Simulation summary

formula, space group, method, remark, net magnetic moment μ [μB per atom]
Sb2RuFeO6, Pmm2, LAK, doubtful, 0.3